Simulation summary

HISS run on Ga_As near the Al₂O₃/In₀.₅Ga₀.₅As(110) interface, IF 1, upper (110) In₀.₅Ga₀.₅As face against Al₂O₃, depth 3.1 Å in In₀.₅Ga₀.₅As, NN: 2 Ga, 2 In (remark: one site in one model; a metastable level in HSE06; the same calculation in HSE06 missed its lab check) finished: transition level above valence band of In0.5Ga0.5As (+2/+1) = 0.28 eV
TASK run on As vacancy near the interface of pseudomorphic In₀.₅Ga₀.₅As on InP(001), In₀.₅Ga₀.₅As side of interface 2, d = 9.6 Å, NN = 2 Ga + 2 In (remark: one site in one model; not converged with the cell's size; the same calculation in HSE06 missed its lab check) finished: transition level above valence band of In0.5Ga0.5As (+1/-1) = 0.68 eV